Simulation summary

At the DFT-HSE06 level, the (10-10) surface of MgZnSSe (space group P63mc) (10.4 Å film) shows an ionization energy of 6.30 eV.

At the DFT-PBEsol level, the (11-20) face of rhombohedral KOsF6 (space group R-3) (slab thickness = 3.8 Å) shows an ionization energy of 6.78 eV.